Calculated properties

* aluminum gallium oxide (AlGaO3) (No. 2), Pb(Al) defect, 1 out of 6: r2SCAN (remark: doubtful) net spin moment of the cell 1 μB
* hexagonal diamond elemental tin, (0001) face, hydrogen-terminated film, 3.8 Å thick: SevenNet-l3i5 (machine-learned potential) surface energy relative to the bulk and H2 molecules 0.598 J/m²
* tantalum niobium carbide (Ta3NbC4) (No. 123), (110) face, film thickness 11.2 Å: PBE calculated band gap 0.00 eV
* Ge2Si3 (Cm), Al substituting for Si (site 4 of 6), 1 in 18: MACE-MPA-0 (machine-learned potential) substitution energy 0.31 eV